## Au$_5$Zn in P$\bar{6}$2m, No. 189
PET-OMat-S (machine-learned potential) results
bulk modulus: 126 GPa

## BaCa2MgSi2O8 in P-3m1
WC results
remark: doubtful: it includes the strain energy of another functional's geometry
formation energy: -3.02 eV per atom

## B4NP2As in P3m1
r²SCAN results
volume: 10.8 Å³ per atom

## tin ditelluride in P6$_3$mc, No. 186
HSE06+D3(BJ) results
calculated band gap: 0.00 eV

## Ti$_6$C in P$\bar{3}$1m, No. 162, constrained to the Sc$_6$C lattice
HSE results
density of states within about 0.2 eV of the Fermi level: 0.387 states/eV per atom
elastic constant C11: 57.14 GPa
elastic constant C12: 6.43 GPa
elastic constant C13: -32.28 GPa
elastic constant C33: 7.71 GPa
elastic constant C44: 21.29 GPa

## Y3ScO6 in R-3
LAK results
volume: 14.5 Å³ per atom

## BaLiSeF in P4/nmm, No. 129
HSE results
calculated band gap: 4.14 eV

## Zr6C in P-31m
HSE12s results
volume: 21.3 Å³ per atom

## C10H14O4Pt in P-1, -0.8% biaxial strain in the (001) plane
HSE06+D3 results
calculated band gap: 3.58 eV

## C$_2$H$_6$Br$_5$SeTa in Cmc2$_1$, No. 36, +0.8% equibiaxial strain in (100)
mBEEF results
hole mass (harmonic mean over directions): 2.768 m_e

## ζ-Ta4C3 in R-3m
SevenNet-l3i5 (machine-learned potential) results
shear modulus (Hill average): 115.9 GPa
Young's modulus (Hill average): 305.2 GPa
elastic constant C11: 439.0 GPa
elastic constant C12: 173.9 GPa
elastic constant C13: 211.5 GPa
elastic constant C33: 422.8 GPa

## C$_{12}$H$_{10}$Cl$_2$HgN$_2$O$_4$ in P$\bar{1}$, No. 2, pressure: 1.5 GPa
rVV10 results
remark: doubtful
electron effective mass: 3.42 electron masses